orthorhombic YWO4 (space group Cmmm) was studied in MACE-MPA-0 (machine-learned potential), where its isotropic shear modulus μ (Hill approximation) equals 68.89 GPa, its E_VRH equals 181.9 GPa, its Voigt-Reuss-Hill Poisson ratio ν_VRH equals 0.321, its vL (polycrystal) equals 6.179 km s⁻¹, its transverse acoustic velocity vT in polycrystalline form equals 3.175 km s⁻¹ and its Debye temperature (elastic) equals 443.1 K.

Within PET-OMat-S (machine-learned potential), orthorhombic Hf3V (space group Cmcm) is found to have an isotropic shear modulus μ (Hill approximation) of 21.11 GPa, an E_VRH of 59.35 GPa, a Voigt-Reuss-Hill Poisson ratio ν_VRH of 0.406, a vL (polycrystal) of 3.332 km s⁻¹, a transverse acoustic velocity vT in polycrystalline form of 1.328 km s⁻¹ and a Debye temperature (elastic) of 164.1 K.

C8H9N3O2Se2 (space group P-1) was studied in LDA, where its isotropic shear modulus μ (Hill approximation) equals 7.77 GPa, its E_VRH equals 20.40 GPa and its Voigt-Reuss-Hill Poisson ratio ν_VRH equals 0.312.

Within PET-OMat-S (machine-learned potential), triclinic FeRh2S4 (space group P-1) is found to have an isotropic shear modulus μ (Hill approximation) of 41.10 GPa, an E_VRH of 102.8 GPa, a highest zone-center phonon frequency of the computed cell of 353.7 cm^-1, a Voigt-Reuss-Hill Poisson ratio ν_VRH of 0.251, a vL (polycrystal) of 4.652 km s⁻¹ and a transverse acoustic velocity vT in polycrystalline form of 2.684 km s⁻¹.

Within r²SCAN, Ga6As5Sb (space group P3m1) is found to have an isotropic shear modulus μ (Hill approximation) of 43.34 GPa, an E_VRH of 107.0 GPa, an elastic tensor component C11 of 131.1 GPa, an elastic tensor component C12 of 40.29 GPa, an elastic tensor component C13 of 29.70 GPa and an elastic tensor component C33 of 141.2 GPa.

Within PET-OMat-S (machine-learned potential), cubic KRuO3 (space group Pm-3m) is found to have an isotropic shear modulus μ (Hill approximation) of 87.18 GPa, an E_VRH of 221.2 GPa, an elastic tensor component C11 of 275.1 GPa, an elastic tensor component C12 of 101.3 GPa, an elastic tensor component C44 of 87.36 GPa and a Voigt-Reuss-Hill Poisson ratio ν_VRH of 0.269.

rhombohedral PdAg2Sn4 (space group R-3m) was studied in PET-OMat-S (machine-learned potential), where its isotropic shear modulus μ (Hill approximation) equals 7.58 GPa, its E_VRH equals 21.76 GPa, its elastic tensor component C11 equals 68.35 GPa, its elastic tensor component C12 equals 58.84 GPa, its elastic tensor component C13 equals 39.46 GPa and its elastic tensor component C33 equals 88.50 GPa.

monoclinic SrGe3Te4 (space group Pm) was studied in PBEsol, where its isotropic shear modulus μ (Hill approximation) equals 19.60 GPa, its E_VRH equals 49.60 GPa, its median energy of optical transitions equals 1.657 eV, its Voigt-Reuss-Hill Poisson ratio ν_VRH equals 0.265 and its vL (polycrystal) equals 3.211 km s⁻¹.

Within MACE-MPA-0 (machine-learned potential), rhombohedral MgPb3SnS5 (space group R3m) is found to have an isotropic shear modulus μ (Hill approximation) of 23.06 GPa, an E_VRH of 60.42 GPa, an elastic tensor component C11 of 76.22 GPa, an elastic tensor component C12 of 36.37 GPa, an elastic tensor component C13 of 42.68 GPa and an elastic tensor component C33 of 82.29 GPa.

Within MACE-MPA-0 (machine-learned potential), cubic NaNdTa2O6 (space group Fm-3m) is found to have an isotropic shear modulus μ (Hill approximation) of 62.26 GPa, an E_VRH of 169.5 GPa, an elastic tensor component C11 of 400.8 GPa, an elastic tensor component C12 of 105.8 GPa, an elastic tensor component C44 of 31.85 GPa and a Voigt-Reuss-Hill Poisson ratio ν_VRH of 0.362.

β-indium monoselenide (space group P6_3/mmc) (relaxed from P63/mmc) was studied in r2SCAN+D3(BJ), where its isotropic shear modulus μ (Hill approximation) equals 14.76 GPa, its E_VRH equals 37.42 GPa, its elastic tensor component C11 equals 69.38 GPa, its elastic tensor component C12 equals 22.89 GPa and its elastic tensor component C13 equals 11.05 GPa.

Within PBEsol, trigonal NaBaLaBr6 (space group P3) is found to have an isotropic shear modulus μ (Hill approximation) of 14.07 GPa, an E_VRH of 36.66 GPa, an elastic tensor component C11 of 46.35 GPa, an elastic tensor component C12 of 20.73 GPa and an elastic tensor component C13 of 25.15 GPa.

orthorhombic Ni6In2SnSb (space group Pmm2) was studied in PET-OMat-S (machine-learned potential), where its isotropic shear modulus μ (Hill approximation) equals 47.76 GPa, its E_VRH equals 126.9 GPa, its Voigt-Reuss-Hill Poisson ratio ν_VRH equals 0.329, its vL (polycrystal) equals 4.657 km s⁻¹, its transverse acoustic velocity vT in polycrystalline form equals 2.353 km s⁻¹ and its Debye temperature (elastic) equals 312.8 K.

Within r2SCAN+D3(BJ), triclinic C26H12Se8 (space group P-1) is found to have an isotropic shear modulus μ (Hill approximation) of 5.09 GPa, an E_VRH of 13.42 GPa and a Voigt-Reuss-Hill Poisson ratio ν_VRH of 0.319.

monoclinic Co2PtCu8 (space group C2/m) was studied in MACE-MPA-0 (machine-learned potential), where its isotropic shear modulus μ (Hill approximation) equals 53.68 GPa, its E_VRH equals 143.3 GPa, its Voigt-Reuss-Hill Poisson ratio ν_VRH equals 0.334, its vL (polycrystal) equals 4.617 km s⁻¹, its transverse acoustic velocity vT in polycrystalline form equals 2.303 km s⁻¹ and its Debye temperature (elastic) equals 333.7 K.

Within MACE-MPA-0 (machine-learned potential), orthorhombic Ga2SbB2As5 (space group Imm2) is found to have an isotropic shear modulus μ (Hill approximation) of 23.29 GPa, an E_VRH of 61.12 GPa, a Voigt-Reuss-Hill Poisson ratio ν_VRH of 0.312, a vL (polycrystal) of 3.993 km s⁻¹, a transverse acoustic velocity vT in polycrystalline form of 2.087 km s⁻¹ and a Debye temperature (elastic) of 254.3 K.

Within PET-OMat-S (machine-learned potential), orthorhombic Mn2FeGe3 (space group Cmmm) is found to have an isotropic shear modulus μ (Hill approximation) of 87.70 GPa, an E_VRH of 216.1 GPa, a Voigt-Reuss-Hill Poisson ratio ν_VRH of 0.232, a vL (polycrystal) of 5.933 km s⁻¹, a transverse acoustic velocity vT in polycrystalline form of 3.505 km s⁻¹ and a Debye temperature (elastic) of 470.1 K.

Within MACE-MPA-0 (machine-learned potential), Li3NbO8 (space group I-42m) is found to have an isotropic shear modulus μ (Hill approximation) of 26.66 GPa, an E_VRH of 69.34 GPa, an elastic tensor component C11 of 124.9 GPa, an elastic tensor component C12 of 47.05 GPa, an elastic tensor component C13 of 33.88 GPa and an elastic tensor component C33 of 69.29 GPa.

EuZnGa2 (space group Cmcm) was studied in MACE-MPA-0 (machine-learned potential), where its isotropic shear modulus μ (Hill approximation) equals 25.00 GPa, its E_VRH equals 63.91 GPa, its Voigt-Reuss-Hill Poisson ratio ν_VRH equals 0.278, its vL (polycrystal) equals 3.361 km s⁻¹, its transverse acoustic velocity vT in polycrystalline form equals 1.863 km s⁻¹ and its Debye temperature (elastic) equals 225.5 K.

Within SevenNet-0 (machine-learned potential), trigonal Mn2Rh3Ge (space group P-3m1) is found to have an isotropic shear modulus μ (Hill approximation) of 42.65 GPa, an E_VRH of 118.2 GPa, an elastic tensor component C11 of 267.1 GPa, an elastic tensor component C12 of 156.7 GPa, an elastic tensor component C13 of 113.1 GPa and an elastic tensor component C33 of 262.7 GPa.

Within PET-OMat-S (machine-learned potential), cubic ZrCu3S4 (space group P-43m) is found to have an isotropic shear modulus μ (Hill approximation) of 19.71 GPa, an E_VRH of 49.99 GPa, an elastic tensor component C11 of 80.87 GPa, an elastic tensor component C12 of 13.47 GPa, an elastic tensor component C44 of 13.55 GPa and a Voigt-Reuss-Hill Poisson ratio ν_VRH of 0.268.

Fe2CoPdNi4 (space group P4/mmm) was studied in PBEsol, where its isotropic shear modulus μ (Hill approximation) equals 101.5 GPa, its E_VRH equals 263.6 GPa, its elastic tensor component C11 equals 293.7 GPa, its elastic tensor component C12 equals 180.3 GPa, its elastic tensor component C13 equals 175.2 GPa and its elastic tensor component C33 equals 306.2 GPa.

tetragonal TaV2Ti2Si10 (space group I4/mmm) was studied in MACE-MPA-0 (machine-learned potential), where its isotropic shear modulus μ (Hill approximation) equals 88.05 GPa, its E_VRH equals 225.2 GPa, its elastic tensor component C11 equals 205.4 GPa, its elastic tensor component C12 equals 157.6 GPa, its elastic tensor component C13 equals 102.2 GPa and its elastic tensor component C33 equals 425.5 GPa.

tetragonal CdHg2ZnTe4 (space group I-4) was studied in PBEsol, where its isotropic shear modulus μ (Hill approximation) equals 16.11 GPa, its E_VRH equals 43.03 GPa, its elastic tensor component C11 equals 56.36 GPa, its elastic tensor component C12 equals 37.14 GPa, its elastic tensor component C13 equals 37.40 GPa and its elastic tensor component C33 equals 56.87 GPa.